Formula  Method  Remark  Result
amorphous As30Ga5Te65  r2SCAN with HSE06's shift  a learned potential made the glass; this method failed a lab check: Tauc gap, between like materials  calculated Tauc gap 0.701 eV
amorphous Ge–Se–S (28 at.% Ge, 62 at.% Se and 10 at.% S)  r2SCAN with HSE06's shift  a learned potential made the glass  refractive index at 1550 nm 2.328